DFT results

At the hybrid DFT (HSE06) level, Y2CH2 [I-4m2] shows a theoretical minimum direct band gap of 2.003 eV.

According to DFT (PBE), YAlO3 [R3m] has a conduction-band effective mass of 0.41 m_0.

At the DFT (r2SCAN) level, Hf3Zr3N4O6 [Cm] (+2.25% shear strain between [001] and [100]) (remark: doubtful) shows a hole eff. mass (directional harmonic avg.) of 1.418 m_0.

According to revPBE+U+D4, ZnMg2O3 [P-3m1] (+2% biaxial strain in the (0001) plane) has a minimum optical phonon frequency ω_min at the Γ point (imaginary modes negative) of 110.5 1/cm, an orientationally averaged electronic relative permittivity ε_r,∞ of 3.444, a static refractive index n(0) averaged over directions of 1.856 and a Δn (n_e − n_o) of 0.011.